- C15 NbCr₂: r²SCAN+D4 Nb spin magnetic moment ms 0.00 μB, Cr spin magnetic moment ms 0.00 μB